When Heusler Pd2ZrAl is calculated with r2SCAN meta-GGA, the mismatch between the filled Pd d states and copper's is 0.55 eV.